Computed values

When Al(acac)(CH3)2(ads) on Mo(321) (acac: acetylacetonate) is calculated with optB88-vdW//rev-vdW-DF2 (remark: the same calculation in rev-vdW-DF2 missed its lab check; some starts fell apart, so it may be short-lived), the adsorption energy ΔE_ads (exothermic negative) is -3.46 eV and the formation energy ΔEf with respect to solid aluminum and gaseous CH4, H2O and H2 is 0.84 eV.
We ran PBEsol on r2SCAN+rVV10 geometries on substitutional lanthanum at the Hf site in the 180° polarization domain wall lying on (010) in Pca2_1 HfO2 (tetragonal mode preserved across the wall, polar layers in registry, charge state -1, defect at (0, 0, 0) in the nonpolar parent cell, one defect per 53 Å² of wall, wall motion with O remaining inside its cation tetrahedron) (remark: not checked against measurements; uncorrected for its images' field, which can attract the wall) and found that its barrier to the wall stepping through the defect in the more favorable direction is 0.032 eV, its Eb (wall step through the defect, harder direction) is 0.429 eV, its overall DW propagation barrier across the defect site (easier direction) is 0.480 eV and its overall activation energy for the domain wall to cross the defect, harder direction is 0.649 eV.
We ran r2SCAN+rVV10 on the reaction Ge-O + H2O → Ge-OH + H-O of one molecule with one Ge-O bond in amorphous GeO2 (at one 1.76 Å bond picked as typical, with the attacked Ge bonded to 4 O, and the leaving O to 2 Ge at an angle of 126° to the bond) (remark: this method missed its lab check on reaction energies; a learned potential made the glass; other bonds change too) and found that its product-state energy with the free molecule plus empty glass as the zero of energy (negative = more stable) is -0.06 eV.
We ran hybrid DFT (HSE06) on a complex of a vacant Si site and F in an interstitial position in 4H-carborundum (space group P6_3mc) (4H polytype, charge 0, spin 3/2, on the hexagonal site of Si, about Cs symmetry, nucleus: C with 3 Si at 1.83 to 1.84 Å, with the most spin, mean of 3 alike) (remark: a state with opposed spins is lower; not HSE06's ground state) and found that its principal ¹³C hyperfine coupling constant of smallest magnitude is 12.5 MHz, its A(¹³C) principal value (second largest in magnitude) is 12.7 MHz, its A(¹³C) principal value (largest in magnitude) is 79.2 MHz and its core spin-polarisation contribution to the ¹³C Fermi contact term is -25.4 MHz.
When the reaction O-H* + Ru(tmm)(CO)3 → O-Ru(CO)3(tmm·H)* (Ru(tmm)(CO)3 = tricarbonyl(trimethylenemethane)ruthenium) at a full inhibitor layer of 2,2,6,6-tetramethyl-3,5-heptanedione (enol) (bound by Hthd + OH* → C11H19O2* + H2O; 1.4 per nm²) on a-SiO2 (4.1 OH/nm²) (1.45 nm² surface unit cell) is calculated with rev-vdW-DF2//r2SCAN+rVV10 (remark: not checked against measurements; an unconfirmed saddle; one patch of a glass that a learned potential made; the reference layer relaxed to a lower form; the slab has a lower form), the energy of the transition state with respect to the separated reactants is 1.59 eV, the Ea from the adsorbed state is 2.09 eV and the TS energy on the inhibited surface relative to that on the uninhibited surface, each at its best site is 1.36 eV.
We ran hybrid DFT (HSE06) on a complex of O-site F and a vacant Ga site in monoclinic gallium sesquioxide (charge +1, spin 3/2, on the Ga site with 4 O at a mean 1.84 Å and the O site with 3 Ga at a mean 1.91 Å, about Cs symmetry, nucleus: Ga with 6 O at 1.93 to 2.07 Å, 1.99 Å from the atom with the most spin, mean of 2 alike) (remark: the ground state is unsure; the isotropic part lacks core polarization) and found that its gallium-69 contact hyperfine constant is -23.5 MHz and its axial hyperfine coupling constant b of ⁶⁹Ga (with A∥ = a + 2b) is -0.24 MHz.
We ran ωB97X-D3(BJ) on gaseous SnF(NH2)3⁻ (doublet, anion of: triamidofluorotin) and found that its lowest integrated Hirshfeld spin density on an amido (NH2) ligand is 0.04 and its max. Hirshfeld spin on one NH2 ligand is 0.23.
When a single S-for-W substitution in a freestanding 2H-WS2 monolayer strained in plane to εxx = εyy = +2% is calculated with dielectric-dependent range-separated hybrid r2SCAN (remark: such values missed their lab check), the transition level ε(0/1+) measured from the VBM is 0.32 eV, the transition level ε(0/1+) measured down from the CBM is 2.10 eV, the defect level ε(+1/0) with respect to the vacuum level is -6.00 eV, the transition level ε(1−/0) measured from the VBM is 1.79 eV, the transition level ε(1−/0) measured down from the CBM is 0.63 eV and the defect level ε(0/-1) with respect to the vacuum level is -4.53 eV.
We ran B2GP-PLYP-D3(BJ)//ωB97X-D3(BJ) on the splitting of BF(g) into atomic boron and atomic fluorine (remark: not checked against measurements) and found that its energy required to break the bond at T = 0 K is 7.72 eV.
We ran r2SCAN+rVV10 on 1,2-ethanedithiol adsorbed on NH2/NH-terminated amorphous Si3N4 (4.3 NH2/nm², 4.3 NH/nm²) (1.16 nm² surface unit cell) (remark: not checked against measurements; one patch of a glass that a learned potential made; the slab has a lower form) and found that its energy of molecular adsorption, with negative values meaning bound is -0.80 eV.
When Ca-Ti codoped zincblende GaN with 25% and 25% of the cations replaced, respectively (stress-free, Ga24Ca12Ti12N48 SQS supercell, one configuration) is calculated with r2SCAN+rVV10, the Bader charge of Ga (average) is 1.60 e, the Bader charge of Ti (average) is 2.00 e, the Bader charge of Ca (average) is 1.44 e and the Bader charge of N (average) is -1.66 e.
We ran RPBE on rescaled rev-vdW-DF2 geometries on the Si-on-Ir antisite defect 0.8 Å under the Si-terminated (011) face of IrSi (lattice parameters b < a < c) (remark: the same calculation in rev-vdW-DF2 missed its lab check on pure metals; metastable, as the impurity lies lower away from the site; reference state: a whole plane shifted sideways, so it may depend on the slab's size) and found that its segregation energy E_seg with respect to the same type of site at a depth of 3.5 Å (negative if this site is favoured) is -0.28 eV.
When an O atom (bonded to 1 In, 1 Ga and 1 Zn; 3.72 Å from the defect) at an O vacancy (charge 0; the missing O was bonded to 1 In, 1 Ga and 1 Zn; nearest metals Zn at 1.6 Å, Ga at 1.9 Å, In at 1.9 Å, Ga at 2.6 Å and Ga at 3.0 Å) in amorphous InGaZnO4 is calculated with DFT (r2SCAN) (remark: such values missed their lab check; a learned potential made the glass), the ¹⁷O C_Q is 4.23 MHz and the electric field gradient asymmetry parameter is 0.71.
We ran DD-RSH-CAM on Ge-site Hf in cristobalite-like germanium(IV) selenide (space group I-42d) (remark: spin-orbit coupling matters here, and is left out; less sure for a partly filled d or f shell; a charge may not be stable) and found that its transition level ε(0/2+) measured from the VBM is 0.09 eV and its transition level ε(0/2+) measured down from the CBM is 2.79 eV.
We ran r2SCAN+rVV10 on yttrium and niobium co-doped HfO2, antipolar orthorhombic phase (Pbca), at 12.5% and 12.5% of cation sites, respectively (stress-free, Hf24Y4Nb4O64 SQS supercell, one configuration) and found that its average effective coordination number of O is 3.4 and its mean bond distance of O to its bonded neighbours is 2.129 angstrom.
We ran ωB97X-D3(BJ) on gaseous Y(OH) (name: hydroxoyttrium) and found that its Hirshfeld atomic charge of Y is 0.27 e and its total Hirshfeld charge on the hydroxido ligand is -0.27 e.